Computed values

At the ωB97M-V/SMD//B3LYP-D4 with no outer waters level, the aqueous species Mn(OH)2(H2O)4⁺ (octahedral, quintet) shows an intrinsic atomic orbital partial charge on manganese of 1.69 e, a mean IAO charge of the hydroxo ligands of -0.58 e, a mean IAO partial charge on the H₂O ligands of 0.12 e, an IAO partial charge of the most positively charged hydrogen atom of 0.437 e and a net spin population (α − β) on Mn of 3.85.
According to ωB97M-V/SMD//B3LYP-D4 with no outer waters, the aqueous species MnF2(H2O)4⁺ (octahedral, quintet) has an intrinsic atomic orbital partial charge on manganese of 1.77 e, an IAO charge per coordinated F (avg.) of -0.64 e, a mean IAO partial charge on the H₂O ligands of 0.13 e, an IAO partial charge of the most positively charged hydrogen atom of 0.441 e and a net spin population (α − β) on Mn of 3.79.
According to ωB97M-V/SMD//B3LYP-D4 with no outer waters, the uncharged aqueous species [Mn(OH)2(H2O)3] (distorted trigonal bipyramidal, sextet) has an intrinsic atomic orbital partial charge on manganese of 1.41 e, a mean IAO charge of the hydroxo ligands of -0.80 e, a mean IAO partial charge on the H₂O ligands of 0.07 e, an IAO partial charge of the most positively charged hydrogen atom of 0.430 e and a net spin population (α − β) on Mn of 4.78.
At the ωB97M-V/SMD//B3LYP-D4 with no outer waters level, the uncharged aqueous species [MnF3(H2O)3] (octahedral, quintet) shows an intrinsic atomic orbital partial charge on manganese of 1.76 e, an IAO charge per coordinated F (avg.) of -0.69 e, a mean IAO partial charge on the H₂O ligands of 0.10 e, an IAO partial charge of the most positively charged hydrogen atom of 0.443 e and a net spin population (α − β) on Mn of 3.79.